Simulation summary

YFeBN [P4/nmm] by r2SCAN meta-GGA => average volume per atom 11.6 Å³/atom
RaIrF6 [R-3m] by r²SCAN shifted to the HSE06 gap => calculated absorption onset relative to the band gap 0.09 eV, lowest photon energy with direct absorption coefficient α_dir ≥ 10 μm⁻¹ 2.33 eV, α_direct at λ = 589 nm 0.00 per μm, photovoltaic efficiency limit of a 0.5 μm film from direct optical transitions 6.0 %